CaLaTe2 [P4/mmm, #123] was studied in r²SCAN+rVV10, where its 450 nm reflectance equals 19 %, its 550 nm reflectance equals 11 %, its 633 nm reflectance equals 10 % and its 650 nm reflectance equals 11 %.
La2Pt5Zn5 [Pmmm] was studied in DFT-r2SCAN, where its 450 nm reflectance equals 45 %, its 550 nm reflectance equals 57 %, its 633 nm reflectance equals 62 % and its 650 nm reflectance equals 63 %.
RhAs2 [Pnnm] was studied in DFT-r2SCAN, where its 450 nm reflectance equals 46 %, its 550 nm reflectance equals 43 %, its 633 nm reflectance equals 44 % and its 650 nm reflectance equals 44 %.
Within DFT-r2SCAN, Sr2Pd6As3 [P-62m, #189] is found to have a 450 nm reflectance of 51 %, a 550 nm reflectance of 51 %, a 633 nm reflectance of 52 % and a 650 nm reflectance of 52 %.
Within DFT-r2SCAN, Rh2CuGa [P4/mmm, #123] is found to have a 450 nm reflectance of 52 %, a 550 nm reflectance of 54 %, a 633 nm reflectance of 55 % and a 650 nm reflectance of 55 %.
Within DFT-r2SCAN, AuSbS [P213] is found to have a 450 nm reflectance of 42 %, a 550 nm reflectance of 40 %, a 633 nm reflectance of 46 % and a 650 nm reflectance of 49 %.
CaYCu10 [Pmmm] was studied in DFT-r2SCAN, where its 450 nm reflectance equals 53 %, its 550 nm reflectance equals 61 %, its 633 nm reflectance equals 67 % and its 650 nm reflectance equals 69 %.
Ag5Zn [P4/mmm, #123] was studied in DFT-r2SCAN, where its 450 nm reflectance equals 89 %, its 550 nm reflectance equals 94 %, its 633 nm reflectance equals 94 % and its 650 nm reflectance equals 94 %.
Zr4RhGe [I422, #97] was studied in DFT-r2SCAN, where its 450 nm reflectance equals 52 %, its 550 nm reflectance equals 55 %, its 633 nm reflectance equals 63 % and its 650 nm reflectance equals 63 %.
Within DFT-r2SCAN, PdCuAu4 [C2/m, #12] is found to have a 450 nm reflectance of 52 %, a 550 nm reflectance of 61 %, a 633 nm reflectance of 67 % and a 650 nm reflectance of 68 %.
Within DFT-r2SCAN, Ir4Zn3Ga [I4/mmm] is found to have a 450 nm reflectance of 45 %, a 550 nm reflectance of 40 %, a 633 nm reflectance of 35 % and a 650 nm reflectance of 37 %.
Ba3Cu3Ga8 [Immm, #71] was studied in DFT-r2SCAN, where its 450 nm reflectance equals 58 %, its 550 nm reflectance equals 55 %, its 633 nm reflectance equals 57 % and its 650 nm reflectance equals 57 %.